{"compound": "La2CuGaSb", "space_group": "No. 123", "method": "MACE-MPA-0 (machine-learned potential)", "remark": "without LO-TO splitting", "highest-frequency Γ mode without LO–TO splitting [cm-1]": 336}